Calculated properties

- SnAg3 [Imm2, no. 44], (100) surface, 6.3 Å film: HSE06 hybrid DFT vacuum work function 3.87 eV
- YAgCu [I4mm], (110) surface, 7.5 Å film: HSE06 hybrid DFT vacuum work function 3.41 eV
- Y2PtAg [P4/mmm], (110) surface, 9.9 Å film: HSEsol vacuum work function 3.19 eV
- Sn5AgSb4 [I4/mmm, no. 139], (100) surface, 12.0 Å film: HSE06 hybrid DFT (remark: doubtful) vacuum work function 4.55 eV
- Ca2Au2Al, (100) film, about 15 Å thick (on the ordered crystal's own axes), with Hg for the outermost Au: N12 vacuum work function 2.47 eV
- Nb2ZrC2 [Immm, no. 71], (100) surface, 9.7 Å film: r²SCAN+SOC vacuum work function 3.40 eV
- La5P4S [I4/mmm, no. 139], (100) surface, 8.4 Å film: HSE06 hybrid DFT vacuum work function 2.57 eV
- GeSi3C [R-3m, no. 166], (11-20) surface, 3.6 Å film: GGA-PBEsol vacuum work function 4.35 eV
- Al3RhIr2Hf3 [P-62m, no. 189], (10-10) surface, 12.4 Å film: MS-PBEl vacuum work function 4.09 eV
- MgYTl, (10-10) film, about 13 Å thick, with Al for the outermost Tl: GGA-PBEsol vacuum work function 3.33 eV
- Ir4Rh5Ni [P4/mmm], (110) surface, 3.8 Å film: GGA-PBEsol vacuum work function 5.53 eV
- InSn3Bi [P21/m], (001) surface, 8.7 Å film: HSE06 hybrid DFT vacuum work function 4.22 eV